Simulation summary

Crystal, Symmetry, System, Method, Remark, Result
"OH-covered monoclinic HfO₂(1̄11) (2.3 terminal OH nm⁻², 2.3 bridging OH nm⁻²)", -, "band of the bend of OH bonded to two Hf (the higher in wavenumber of 2 such; 2 modes per cell) at the reacting site before the step O-H* + ZrCl4 → O-ZrCl3* + HCl, cell covering 1.3 square nanometres", rev-vdW-DF2, not checked against measurements, "integrated IR absorption intensity per cell, polarised along the surface normal 1.4 km/mol"
CHCCHCC adsorbed on Al/Ir-terminated IrAl(110) precovered with 15.6 Al per nm², -, 1.02 nm² cell, rev-vdW-DF2, the surface itself rearranges, adsorption-induced work function change -0.43 eV; upper end of the adsorbate's harmonic vibrational spectrum 3001 1/cm
bare rutile SnO₂(110), -, "ordered monolayer of the sulfonic acid C6H6O3S (R-SO3H → RSO3* + H*, R = phenyl, H* on a surface anion), coverage 3.11 molecules nm⁻², 2 per surface cell", BEEF-vdW on rev-vdW-DF2 geometries, this kind of calculation missed its lab check; sensitive to the slab's thickness; such changes were mostly too negative, Φ_coated − Φ_uncoated (step in E_vac at zero band bending) -1.53 eV
Al₂SbAs, P4̄m2, "Sn incorporated on the Sb sublattice (Sn_Sb), alloy with an ordered atomic arrangement", HSE06, "not converged with the cell's size; spin-orbit coupling matters here, and is left out; a charge may not be stable; not checked against measurements", E(+/0) - E_VBM 0.08 eV; E_CBM - E(+/0) 1.27 eV
beta-Ga2O3, C2/m, "Zr on Ga's site next to a vacancy of Ga, on the Ga site with 4 O neighbours at a mean 1.84 Å and the Ga site with 4 O neighbours at a mean 1.84 Å, net spin 2 μB at charge 0 and 1 μB at charge -1", HISS, it has rearranged away from the named sites; one charge is never the lowest (negative U); the host also self-traps holes; such values missed their lab check, "vertical PL energy, valence band hole captured by the defect at q = -1 1.14 eV; E_abs for hole photoemission to the valence band from q = 0 (vertical) 4.03 eV"
V on Si's site near the interface of SiO2 on the polar faces of 4H-SiC, -, "1.3 Å into the 4H-SiC from interface 2, the C face, (000-1), of 4H-SiC against SiO2, at a site bonded to 4 C", HSE06, one site in one model; one charge is only metastable; includes a wider rearrangement of the stack; not converged with the cell's size, "vertical transition level for charge -3 to -2 above the VBM of 4H-SiC 2.85 eV; reorganization energy in the final charge state, q = -3 → -2 0.51 eV; ΔQ (-2/-3) 1.3 amu^½ Å"
trinickel silicide, Pm3̄m, Be diffusing interstitially, RPBE on r2SCAN geometries, not checked against measurements, "migration energy in the (001) plane 0.60 eV; migration barrier in all three dimensions 0.77 eV; formation energy of the highest transition state for Be migration, referenced to bulk Be 2.54 eV"
the reaction TiCl4* → TiCl3* + Cl* on Al-terminated γ-TiAl(110) precovered with 8.8 H per nm², -, 1.37 nm² cell, optB88-vdW//rev-vdW-DF2, the same calculation in rev-vdW-DF2 missed its lab check on clean surfaces' barriers, "activation energy from the adsorbed reactant 0.48 eV; TS energy vs. gas-phase reactant -2.08 eV; ΔE_a,app (covered − clean), with gas-phase reference states -0.15 eV"
amorphous In-Ga-Zn oxide (In:Ga:Zn = 1:1:4), -, "O atom (bonded to 4 Zn at 1.95 to 2.02 Å), defect-free, quenched sample 6", HSE06 on r2SCAN geometries, such values missed their lab check; a learned potential made the glass, oxygen-17 quadrupolar coupling C_Q 1.97 MHz
single H substituting for one O in amorphous Sn–Zn oxide of composition Sn:Zn = 2:1, -, "one H–Sn bond (1.80 Å) and one H–Zn bond (2.00 Å), first O neighbour of H at 2.60 Å, defect in the 0 charge state", r2SCAN, a learned potential made the glass, net Bader charge of H -0.41 e
carbon on the oxygen site with added hydrogen near the interface of a-HfO₂ on a-In₃GaZn₂O₈, -, "6.4 Å deep in a-In₃GaZn₂O₈, measured from interface 2", r2SCAN, one site in one model; shallow levels aren't counted; the passivant doesn't stay bonded at the defect; includes a wider rearrangement of the stack, stable defect charge from VBM to CBM of amorphous In₃GaZn₂O₈ 7 e
reaction MoO2(acac)2* → MoO2(CH3C(O)CHC(CH2)O)(acac)* + H* on Mo(321) precovered with 5.4 Al per nm², -, "1.67 nm² cell, acac: acetylacetonate", optB88-vdW//rev-vdW-DF2, the same calculation in rev-vdW-DF2 missed its lab check on clean surfaces' barriers; the clean surface was searched harder than the layer, "ΔE_a,app (covered − clean), with gas-phase reference states 0.40 eV"
α-Al₂O₃ with a fluorinated (0001) facet carrying bridging fluorine at an areal density of 15.3 nm⁻², -, "surface Al atom (bonded to 2 F and 3 O, and to C of the adsorbate; 0.8 Å below the adsorbate-free surface's top heavy atom) beside reacted CH2 (turned into CH2F (with F from the slab, on Al)), at a coverage of 0.73/nm²", r2SCAN ΔSCF on r2SCAN+rVV10 geometries, "its lab check passed, but had no case like this; other products may be lower", Al 2p3/2 core-level shift with respect to the substrate line -0.13 eV; Al 2p3/2 initial-state shift vs. the substrate line -0.25 eV; final-state (screening) contribution to the Al 2p3/2 binding energy shift from the substrate line 0.12 eV
Si in place of one Ni atom 4.3 Å below the Al-terminated NiAl(100) surface, -, -, rev-vdW-DF2, -, vertical offset of Si above the highest atoms of the clean substrate -4.10 angstrom; distance of Si from the ideal lattice position 0.21 angstrom; r(Si–nearest Ni) 2.41 angstrom; r(Si–nearest Al) 2.60 angstrom; q_Bader(Si) -1.34 e; greatest distance moved by a host atom 0.32 angstrom
"HF-covered tetragonal SrTiO₃(001), SrO-terminated, at 5.0 HF per nm², starting from the bare surface", -, simulation cell with a 1.21 nm² cross-section parallel to the surface, r2SCAN+rVV10, "a rebuilt layer, which a real surface needn't reach", "initial mean Bader charge of surface Sr later bonded to 2 added F 1.61 e; mean Bader charge of surface Sr bonded to 2 added F, after modification 1.66 e; initial mean bond distance to back-bonded O neighbors, intact bonds, for surface Sr that takes up 2 added F 2.676 angstrom; mean Sr–O back-bond length after modification, intact back bonds of surface Sr bonded to 2 added F 2.785 angstrom"
amorphous InGaZnO₄ cooled from the melt at 3 K/ps, -, "O atom (bonded to 1 In and 2 Ga; 2.95 Å from the defect) at an O vacancy holding one H (charge +1; as H on metal; the missing O was bonded to 1 In, 1 Ga and 1 Zn; nearest metals Ga at 1.9 Å, Zn at 1.9 Å, In at 2.2 Å, Ga at 3.5 Å and Ga at 3.5 Å)", LAK on r2SCAN geometries, such values missed their lab check; a learned potential made the glass, oxygen-17 quadrupolar coupling C_Q 5.35 MHz
"amorphous multicomponent oxide with In, Ga and Zn cations in a mole ratio of 3:1:1", -, "Zn atom (bonded to 3 O; to 4 O without the defect; 3.63 Å from the defect) at interstitial H (charge -1; as a hydroxyl; nearest metals Ga at 2.6 Å, Ga at 2.7 Å, In at 2.7 Å, In at 2.8 Å and In at 3.2 Å)", LAK on r2SCAN geometries, "such values missed their lab check; a learned potential made the glass; metals trap two of the electrons, and in HSE06 such forms are almost never as stable as charge +1", ⁶⁷Zn C_Q 31.1 MHz
SiHCl₃* → SiCl₃* + H* on Ru/Si-terminated CsCl-type RuSi(110) with 14.4 Si/nm² preadsorbed, -, 0.97 nm² of surface per periodic cell, RPBE//rev-vdW-DF2, not checked against measurements; the surface itself rearranges, reaction energy with each species adsorbed separately -0.46 eV
antiparallel bilayer of CdI2-type ZnBr2 on SnSe2 midway between AbC AcB and AbC BaC stacking, -, "stacking order: bottom → top, anions: uppercase, in-plane lattices: strained to match", HSE06-D3(BJ) on r2SCAN+rVV10 geometries, not checked against measurements, "Δφ (electrostatic potential in vacuum, above minus below) 71.0 mV"
"capacitor at V = 0 (film: wurtzite Zn₀.₆₇Mg₀.₃₃O (0001), both electrodes: RhAl (001) with Al termination)", -, "8 cation planes thick, ordered alloy with zigzag chains of the rarer cation, CsCl-type RhAl strained to fit the film, single domain, planes counted from the interface that the polarization points away from", r2SCAN+rVV10, not checked against measurements; the electrode is strained by up to 5.8%; an interface reacted, layer-resolved out-of-plane cation–anion polar shift (cation layer 1) 0.67 angstrom; layer-resolved out-of-plane cation–anion polar shift (cation layer 2) 0.66 angstrom; layer-resolved out-of-plane cation–anion polar shift (cation layer 3) 0.64 angstrom; layer-resolved out-of-plane cation–anion polar shift (cation layer 4) 0.63 angstrom; layer-resolved out-of-plane cation–anion polar shift (cation layer 5) 0.62 angstrom; layer-resolved out-of-plane cation–anion polar shift (cation layer 6) 0.61 angstrom
an O vacancy with added H near the interface of Al2O3 on As-terminated GaAs(001), -, "1.8 Å into the amorphous Al2O3 from interface 1, the upper As-terminated (001) face of GaAs against Al2O3", r2SCAN, one site in one model; its depth differs with its charge; not checked against measurements, "binding energy E_b referenced to an isolated H atom, positive for a bound state, with the defect charge unchanged at 0 1.69 eV"
tantalum(III) nitride, P6̄2m, "vacancy-mediated migration of Hf, substituting for Ta, as a complex with a vacant Ta site", optB86b-vdW on r2SCAN geometries, the same calculation in r2SCAN missed its lab check; may not be converged with the cell's size, Q at fixed vacancy concentration 3.75 eV
dissociative electron attachment to gas-phase La(NCO)₃ producing La(NCO)₂⁻ and NCO, -, -, CCSD(T)//ωB97X-D3(BJ), not checked against measurements, thermochemical threshold at 0 K 3.66 eV
"amorphous multicomponent oxide with In, Ga and Zn cations in a mole ratio of 1:2:1", -, "Ga atom (bonded to 5 O at 1.84 to 2.00 Å), defect-free, melt-quenched sample 8", HSE06 on r2SCAN geometries, such values missed their lab check; a learned potential made the glass, ⁷¹Ga quadrupolar coupling constant C_Q -8.9 MHz